With HSE06, we obtain for Fe3Si (space group Fm-3m) (-0.8% uniaxial strain along [001]) (remark: doubtful) an energy relative to the unstrained cell of -25.13 meV/atom and a uniaxial stress, positive in tension of 11.05 GPa.
When unstrained Cu (Fm-3m) is measured, the band gap is 0 eV (a metal, no gap). Calculations on fcc Cu (-2% uniaxial strain along [001]) with HSE06 yield a calculated band gap of 0.00 eV.
With WC, we obtain for MgCdS$_{2}$ (space group No. 166) a calculated smallest direct gap of 1.578 eV.
With r2SCAN, we obtain for TiNbCN (space group No. 164) a formation energy of -1.02 eV per atom.
Calculations on CuPt-ordered GaAlAs2 (space group R3m) (+1.5% biaxial strain in the (0001) plane) with LDA yield a calculated band gap of 0.40 eV.
Calculations on PbSn$_{4}$Se$_{5}$ (space group No. 12) with r2SCAN yield a lattice constant a of 14.19 Å, a lattice constant b of 4.277 Å, a lattice constant c of 10.48 Å, a density of 6.459 g/cm³, a mean distance to the nearest neighbour of 3.001 Å and a β of the conventional cell of 119.5 °.
With r2SCAN, we obtain for KSc2BiO6 (space group R3) (at 8 GPa) (remark: without LO-TO splitting) a highest zone-center phonon of 727 cm⁻¹.
Calculations on La$_{2}$ScSnN (space group No. 123) (on the lattice of La2YSnN) with HSE06 yield a calculated band gap of 0.00 eV.